According to PBE0-D3(BJ)//ωB97X-D3(BJ), the gas-phase dissociative ionization e⁻ + C6H6 → Ph + H⁺ + 2 e⁻ (parent molecule: benzene) has a thermochemical threshold at 0 K of 18.29 eV.
According to PBE0-D3(BJ)//ωB97X-D3(BJ), gaseous CoHI(CO)2(NO) (remark: spin-contaminated) has a spin-splitting energy E(S = 1) − E(S = 0) of 54.7 kJ/mol.